compound; space group; method; remark; energy of mixing from HfZrGe2O8 and HfZrSi2O8 in the I-4 structure [meV/atom]
HfZrSiGeO8; I-4; DFT-LDA; doubtful: it includes the strain energy of another functional's geometry; 6.466